Al2SiO5/GaN(0001) interface, Si atom (bonded to 4 O at 1.60 to 2.13 Å and 1 N at 1.89 Å; 1.1 Å into the amorphous Al2SiO5 from the interface at the N face (000-1) of GaN) in a stack by HSE06 (remark: one small model of the interface) → q_Si (IAO, ground state) 1.70 e
gaseous SiH3(NH2), name: aminosilane by ωB97X-D3(BJ) → zero-point energy 1.379 eV, lowest harmonic vibrational wavenumber 176 1/cm, highest harmonic vibrational frequency 3701 1/cm
the gas-phase dissociative electron attachment e⁻ + HCOCl → CHCl⁻ + O by PBE0-D3(BJ)//ωB97X-D3(BJ) (remark: not checked against measurements) → thermodynamic threshold energy at 0 K 6.49 eV
an isolated pair of neutral As and Cs atoms, lowest electronic state found, head-on collision, by centre-of-mass energy by scalar-relativistic Hartree-Fock (remark: not checked against measurements) → closest-approach distance at 1 eV 2.618 Å, closest-approach distance at 3 eV 2.316 Å, closest-approach distance at 10 eV 1.868 Å, closest-approach distance at 30 eV 1.547 Å, closest-approach distance at 100 eV 1.212 Å, closest-approach distance at 300 eV 0.929 Å
polar orthorhombic Hf0.5Zr0.5O2 (space group Pca2_1) with 12.5% of the cations replaced by In and 12.5% by Ta, stress-free, Hf12Zr12In4Ta4O64 SQS supercell, one configuration by PBEsol → mean static dielectric constant at fixed strain 25.0, static dielectric constant along the long a axis at fixed strain 21.9, εb at fixed strain (static) 27.5, static dielectric constant parallel to the polarization axis c at constant strain 25.5
InF3(01-12), top In atom (originally bonded to 6 F), 1.17 nm² cell by r2SCAN+rVV10 → q_Bader(In) 2.23 e, minimum In-surface bond length 2.08 Å
a-InGaZnO4 (6.9 OH/nm²), surface Ga atom (bonded to 4 O; 4.7 Å below the adsorbate-free surface's top heavy atom) beside the adsorbed product of the step O-Mg(C5H5)* + H2O → O-Mg(OH)* + CpH (earlier: MgCp2 binds at O-H and loses Cp as CpH), θ = 0.86 nm⁻² by PBEsol ΔSCF on r2SCAN+rVV10 geometries (remark: its lab check passed, but had no case like this; one small patch, and a learned potential made the glass; the surface is metastable, as it has a lower form; its calibration, in a metal, may not carry over; the product may have lower forms) → Ga 2p3/2 binding energy (referenced to the vacuum level of the adsorbate-free surface, calibrated to one measured line) 1121.30 eV
4H-SiC, Cd(Si) center, lowest formation energy configuration for each q by DD-r2SCAN (remark: not checked against measurements) → lowest principal value of the force dipole tensor at defect charge q = 0 (positive when it dilates the crystal) 12.2 eV, second-largest principal component of the elastic dipole tensor for charge state 0 (positive if the defect expands the lattice) 12.2 eV, highest principal component of the elastic dipole tensor, P_max (charge state 0, positive for expansion of the host) 20.8 eV
Ru (P63/mmc), substitutional As solute on the Ru site at the (0001) growth fault (I1) by PBEsol on r2SCAN geometries (remark: not checked against measurements; the reference site may not be converged) → ΔE_seg (site adjacent to the fault plane, nearest position, negative = segregation favored) -0.357 eV
amorphous In-Ga-Zn-O (In:Ga:Zn = 1:4:1), Ga atom (bonded to 5 O; 2.84 Å from the defect) at an O vacancy (charge 0; the missing O was bonded to 3 Ga; nearest metals Ga at 1.6 Å, Ga at 1.7 Å, Ga at 2.4 Å, Ga at 2.8 Å and Ga at 3.2 Å) by HSE06 on r2SCAN geometries (remark: such values missed their lab check; a learned potential made the glass) → NQCC C_Q for Ga-71 -16.6 MHz
gaseous La(OMe), name: methoxolanthanum by PBE0-D3(BJ)//ωB97X-D3(BJ) (remark: not checked against measurements; not a one-electron transition, so may not be a spectrum's first strong band) → vertical IE 5.27 eV
hydroxylated monoclinic HfO2(-111), with 2.3 terminal OH and 2.3 bridging OH per nm², C atom (in C4H10O3P; bonded to 3 H and C) of reacted BuPO3H2 (split into C4H10O3P (on Hf) and H (on O)), coverage 0.76 per nm² by HSE06 ΔSCF on r2SCAN+rVV10 geometries (remark: its lab check passed, but had no case like this; other products may be lower) → C 1s binding energy (referenced to the vacuum level of the adsorbate-free surface, calibrated to one measured line) 290.40 eV
aqueous cleavage of the Si-O bond of SiH-O at a corner of the cage Si4O6, whose other corners bear H (a cluster model of hydrogen silsesquioxane) by water (helped by H3PO4), 3 additional explicit H₂O, etchant at 1 mol L⁻¹, associative reaction path by PBE0-D3(BJ)/SMD//B3LYP-D4 (remark: this method missed its lab check; a lower path may exist) → ΔG‡(25 °C, largest rise from reactants or any earlier minimum) 57.1 kJ mol⁻¹, log10 of the pseudo-first-order Eyring rate constant per bond in s⁻¹ at 25 °C and 1 mol/L etchant 2.8
gaseous InBr3(SMe2) by PBE0-D3(BJ) → shortest In–Br bond distance between the central atom and a ligand 2.470 Å, maximum In-Br distance between the central atom and its ligands 2.489 Å, distance from the central In to the ligand S atom 2.628 Å, q_IAO of the central In 0.69 e, q(In) of the central atom from Bader analysis 1.43 e
the aqueous cleavage of the Ge-Si bond of Ge(OH)3-SiH3 (a cluster model of SiGe) by water, 3 further explicit waters, in pure water, an alternative to the lowest path found, direct path with no adduct by PBE0-D3(BJ)/SMD//B3LYP-D4 (remark: this method missed its lab check; ωB97M-V's barriers for Ge and SiGe are far above those from measured etch rates) → ΔG‡(25 °C, largest rise from reactants or any earlier minimum) 165.3 kJ mol⁻¹
Ti (P63/mmc), H trapped at a vacancy, H next to 5 Ti, including the vacancy's formation, H taken from H2 gas by r2SCAN+rVV10 on rescaled r2SCAN geometries (remark: not checked against measurements) → heat of solution without zero-point correction 1.57 eV, zero-point-corrected dissolution energy (zero-point term from r²SCAN) 1.63 eV